First-principles data

Crystal, Case, Theory, Remark, Result
monoclinic (P21/c) Hf0.5Zr0.5O2 with Dy on 12.5% of the cation sites and compensating vacancies on 3.12% of the O sites, "stress-free, one quasi-random Hf14Zr14Dy4O62 cell", HSE, -, "average low-frequency dielectric constant at constant strain 18.0; ε_min^S (static, smallest principal value) 15.7; middle eigenvalue of the static dielectric tensor at fixed strain 18.3; largest principal static dielectric constant at fixed strain 19.9"
the gas-phase ion-pair formation e⁻ + VOCl3 → VOCl2⁺ + Cl⁻ + e⁻, -, B2GP-PLYP-D3(BJ)//ωB97X-D3(BJ), not checked against measurements, thermochemical threshold at 0 K 9.53 eV
am-InGaZnO₄, "O atom (neighbours Ga at 1.85 Å (which has 4 O), Zn at 2.05 Å (5 O), In at 2.17 Å (5 O), In at 2.42 Å (5 O)), defect-free, melt-quenched sample 6", LAK ΔSCF on r²SCAN geometries, not checked against measurements; a learned potential made the glass, O 1s core-level binding energy shift relative to the O average in the defect-free film 0.16 eV
Ta(NMe2)5 adsorbed on β-Si3N4(0001) with 6.0 NH2 and 6.0 NH per nm², molecularly adsorbed at 0.67 per nm², HSE06-D3//r²SCAN+rVV10, not checked against measurements, adsorption energy (negative if bound) -0.80 eV